Computed values

cadmium bromide (CdBr$_{2}$), sheet
functional: HSE06@PBE
calculated band gap: 4.4 eV

ordered Ta$_{1.5}$Nb$_{1.5}$Zn (R-3), 2 + 2 superlattice
functional: MS-B86bl
calculated band gap: 0.0 eV

ordered Ta$_{0.5}$Nb$_{0.5}$N (Pmma), 1 + 1 superlattice
functional: HSE06
calculated band gap: 0.0 eV

barium copper arsenide (BaCuAs) (P6$_{3}$/mmc)
functional: PBEsol
calculated band gap: 0.0 eV

Gd$_{2}$VAsO$_{8}$ (Pmma), 2 + 2 superlattice
functional: HISS
calculated band gap: 5.7 eV

Li2SiTe3 (Imm2)
functional: optB86b-vdW
calculated band gap: 0.2 eV

iridium gallium germanide (Ir$_{2}$GaGe) (Pmc2$_{1}$), 1 + 1 superlattice
functional: PBEsol
calculated band gap: 0.0 eV

SrPtSi$_{2}$Ge (I4mm)
functional: HSEsol
calculated band gap: 0.0 eV

silver copper iodide (AgCu$_{2}$I$_{4}$) (P-42m)
functional: PBEsol
calculated band gap: 0.0 eV

MgAsP (I2$_{1}$2$_{1}$2$_{1}$), 1 + 1 superlattice
functional: HSE06
calculated band gap: 1.8 eV

rutile-type CoF$_{2}$
functional: v2-sregTM
calculated band gap: 1.5 eV

zinc-blende GeC
functional: HSE06
calculated band gap: 2.4 eV

ZnPbBi$_{2}$ intermetallic (P4/mmm)
functional: r²SCAN
calculated band gap: 0.0 eV

LaAlTeSe (Pm), 1 + 1 superlattice
functional: vdW-DF-C09
calculated band gap: 0.4 eV

ScTaIr2Sb2 (Pmn21)
functional: PBE0
calculated band gap: 2.0 eV

Sc$_{6}$In$_{2}$CN (P4/mmm), 1 + 1 superlattice
functional: r²SCAN
calculated band gap: 0.0 eV

ordered Mg$_{0.75}$Zn$_{0.25}$S (P-43m)
functional: HSE03
calculated band gap: 3.9 eV

CsBrCl2 (R-3m)
functional: HSE06
calculated band gap: 3.9 eV

BaPt$_{2}$Ag$_{2}$Au intermetallic (Cccm)
functional: HSE06
calculated band gap: 0.0 eV

Ca2MoSeO8 (I-4), 1 + 1 superlattice
functional: HSEsol
calculated band gap: 5.3 eV

strontium ruthenium niobium oxide (Sr$_{2}$RuNbO$_{6}$) (Fm-3m)
functional: PBEsol
calculated band gap: 0.0 eV

ordered PtIn$_{1.5}$Ga$_{0.5}$ (Pn-3m)
functional: PBEsol
calculated band gap: 0.0 eV

Cu$_{6}$TiIn intermetallic (P2$_{1}$/m), 2 + 2 superlattice
functional: HISS
calculated band gap: 0.0 eV

Ag$_{2}$SiSSe$_{2}$ (Cmc2$_{1}$)
functional: LAK
calculated band gap: 1.6 eV

MgZnO2 (P3m1), 3 + 3 superlattice
functional: HSE06
calculated band gap: 3.2 eV
experiment: Mg0.5Zn0.5O (alloy): band gap 4.5 eV (film)

Sr3Ca3Zn2 (Pmma), 2 + 2 superlattice
functional: BEEF-vdW
calculated band gap: 0.0 eV

rhombohedral BaTiO$_{3}$
functional: GLLB-SC
calculated band gap: 4.6 eV
experiment: BaTiO3 (tetragonal, P4mm): band gap 3.2 eV (approximate)

tantalum nitride (TaN) (P6$_{3}$/mmc)
functional: HSE06
calculated band gap: 0.0 eV
experiment: TaN (ε, hexagonal, P-62m): band gap 0 eV (a metal, no gap)

LaBr$_{2}$I (P2$_{1}$/m)
functional: HSE06
calculated band gap: 3.8 eV

Hf$_{2}$Sn$_{2}$S$_{2}$Se$_{5}$Te (P3m1), 2 + 2 superlattice
functional: LDA
calculated band gap: 0.0 eV

PbAt$_{2}$, sheet, two layers, parallel, At over a deeper At
functional: HSE06
calculated band gap: 2.5 eV

LaFI$_{2}$, sheet, two layers, turned 180°, I over La
functional: HSE06+D3
calculated band gap: 3.8 eV